DFT results

## rhombohedral BiAlCdTe [R3m]
AMSET without the carriers' screening of phonons (r2SCAN's bands fitted to HSE06's, with spin-orbit coupling) results
AMSET-calculated mobility at 600 K for an electron concentration of 10¹⁹ cm⁻³: 736 cm²/Vs

## monoclinic GaAgTeS [Cc]
AMSET without the carriers' screening of phonons (r2SCAN's bands fitted to HSE06's, with spin-orbit coupling) results
AMSET-calculated mobility at 600 K for an electron concentration of 10¹⁹ cm⁻³: 130 cm²/Vs